{"formula": "Si(100)-(2×1), with one F on each dimer atom", "case": "one impact of a neutral 35 eV Ar atom, incident along the normal, aimed at a point 0.1 Å from the highest atom, which is F, on a line that passes 0.11 Å from F 1.5 Å above the top and 0.60 Å from Si at the top, slab at 0 K", "xc": "r2SCAN molecular dynamics", "remark": "one trajectory, not a mean", "end-of-run kinetic energy of the non-escaping atoms at t = 536 fs [eV]": 6.43, "ΔE_pot(t_end = 536 fs) [eV]": 14.32, "energy transferred to the surrounding solid, modelled by damping, over the full 536 fs trajectory [eV]": 13.97}
{"formula": "restructured form of amorphous SiO2 with F", "case": "one impact of a neutral 50 eV Ar atom, incident along the normal, aimed at a point 0.1 Å from the middle of the widest gap between the top atoms, trajectory axis 1.84 Å from F sitting 0.5 Å below the top and 1.56 Å from O sitting 1.2 Å below the top, slab temperature 0 K", "xc": "r2SCAN molecular dynamics", "remark": "the total energy wasn't well conserved; one trajectory, not a mean; a learned potential made the glass", "end-of-run kinetic energy of the non-escaping atoms at t = 553 fs [eV]": 9.19, "ΔE_pot(t_end = 553 fs) [eV]": 13.04, "energy transferred to the surrounding solid, modelled by damping, over the full 553 fs trajectory [eV]": 29.40}
{"formula": "a-Si3N4 with F and NH after structural rearrangement", "case": "one impact of a neutral 50 eV Ar atom, incident at 75° from the normal, on a line that passes 0.80 Å from H 0.7 Å above the top and 1.53 Å from N at the top, slab at 0 K", "xc": "r2SCAN molecular dynamics", "remark": "one trajectory, not a mean; a learned potential made the glass", "end-of-run kinetic energy of the non-escaping atoms at t = 289 fs [eV]": 6.61, "ΔE_pot(t_end = 289 fs) [eV]": 8.61, "energy transferred to the surrounding solid, modelled by damping, over the full 289 fs trajectory [eV]": 7.51}
{"formula": "WS2 (monolayer)", "case": "one impact of a neutral 5 eV Cl atom, incident along the normal, aimed at a point 0.1 Å from the highest W atom, on a line that passes 1.77 Å from S at the top and 1.80 Å from S at the top, slab at 0 K", "xc": "r2SCAN molecular dynamics", "remark": "one trajectory, not a mean", "end-of-run kinetic energy of the non-escaping atoms at t = 207 fs [eV]": 1.78, "ΔE_pot(t_end = 207 fs) [eV]": 1.34, "energy transferred to the surrounding solid, modelled by damping, over the full 207 fs trajectory [eV]": 0.01}
{"formula": "uncovered (-111) face of HfO2 in the monoclinic phase", "case": "one impact of a neutral 25 eV Ar atom, incident 55° off normal, on a line 1.80 Å from Hf 1.2 Å below the top and 1.58 Å from O 0.4 Å below the top, slab at 0 K", "xc": "r2SCAN molecular dynamics", "remark": "one trajectory, not a mean", "end-of-run kinetic energy of the non-escaping atoms at t = 235 fs [eV]": 7.28, "ΔE_pot(t_end = 235 fs) [eV]": 8.56, "energy transferred to the surrounding solid, modelled by damping, over the full 235 fs trajectory [eV]": 3.12}
{"formula": "bare a-InGaZnO4", "case": "one impact of a neutral 5 eV F atom, 0° incidence, aim 0.1 Å from the highest In atom, line of flight 1.69 Å from O at 0 Å and 0.10 Å from In at −1.2 Å relative to the top, T_slab = 0 K", "xc": "r2SCAN molecular dynamics", "remark": "the total energy wasn't well conserved; one trajectory, not a mean; a learned potential made the glass", "end-of-run kinetic energy of the non-escaping atoms at t = 182 fs [eV]": 1.86, "ΔE_pot(t_end = 182 fs) [eV]": 2.60, "energy transferred to the surrounding solid, modelled by damping, over the full 182 fs trajectory [eV]": 0.09}